MgCdSSe (Cm), Cu substituting for Mg (next to 1 S and 3 Se), 1 in 8 / DFT-r2SCAN (remark: doubtful: the moment doesn't fit the electron count, so bands are partly filled on this k-mesh) / net magnetic moment of the simulation cell (spin only): 0.778 μB / largest on-site spin moment: 0.300 μB
Ni₂Se₃ (R3̄c, #167) / DFT-PBEsol / calculated band gap: 0.00 eV